{"formula": "InGaZnO4", "sg": "P2/m", "case": "vacancy of Zn next to interstitial H, with its cations ordered, net spin 1 μB at charge +2 and 0 μB at charge +1", "xc": "DFT-r2SCAN", "remark": "one charge would lose its carrier to a band; such values missed their lab check", "effective mode energy in charge state +2, one-dimensional +2/+1 configuration coordinate [meV]": 22, "relaxation energy in charge state +1, from the equilibrium geometry of charge state +2 [eV]": 0.76, "Huang-Rhys parameter for charge state +1, from the relaxed geometry of charge state +2": 19, "effective mode energy in charge state +1, one-dimensional +2/+1 configuration coordinate [meV]": 34, "PL band width W(0 K) for electron capture by the +2 state [eV]": 0.49}
{"formula": "monoclinic HfO2", "sg": "P21/c", "case": "Co on Hf's site, net spin 3 μB at charge +2 and 2 μB at charge +1, in a metastable form at charge +2", "xc": "DFT-HSE06", "remark": "the same atoms are lower as another defect; the spin is unsure; such values missed their lab check", "effective mode energy in charge state +2, one-dimensional +2/+1 configuration coordinate [meV]": 25, "relaxation energy in charge state +1, from the equilibrium geometry of charge state +2 [eV]": 1.23, "Huang-Rhys parameter for charge state +1, from the relaxed geometry of charge state +2": 37, "effective mode energy in charge state +1, one-dimensional +2/+1 configuration coordinate [meV]": 29, "PL band width W(0 K) for electron capture by the +2 state [eV]": 0.54}